Computed values

r2SCAN meta-GGA predicts that the neutral oxygen vacancy in trigonal CdPdAs4O12 [P-31m] (oxygen chemical potential at its upper limit) has a formation enthalpy of 3.9 eV. As measured, Pd (fcc, Fm-3m) has a mean surface energy of 2.1 J/m². r2SCAN meta-GGA gives the fcc palladium(331) surface a surface energy per unit area of 1.8 J m⁻². DFT (PBEsol) predicts that the (110) face of tetragonal Hf2N (dihafnium nitride) [P42/mnm] has a work function Φ of 3.6 eV. r2SCAN meta-GGA predicts that orthorhombic LuAuAl [Pnma] has a ΔH_f of -0.8 eV per atom. r2SCAN meta-GGA predicts that the orthorhombic Ba5Bi2O2(010) surface [Pnma] has a valence band maximum below the vacuum level of 2.0 eV. r2SCAN meta-GGA predicts that Hf15VO32 [P1] (remark: the magnetic order is undecided) has a largest atomic magnetic moment of 0.76 μB, a magnetization of 0.02 T and an energy by which FM order is favored over the best competing order of 0.0 meV per magnetic atom. RPBE predicts that the (001) surface of CrPt2 [I4/mmm] has an oxygen adsorption energy calculated with the RPBE functional of 1.82 eV, a ΔE_ads(OH) at the RPBE level of 0.77 eV and a RPBE ΔΔE_ads (O − OH) of 1.05 eV. r2SCAN meta-GGA gives neon in an interstitial position in theta-tantalum mononitride a Ne binding energy (one added atom) of -10.77 eV, a ΔV_rel(Ne_i) of 12.5 Å^3 and a Ne-induced change in net cell magnetic moment (one atom added) of 0.00 μB.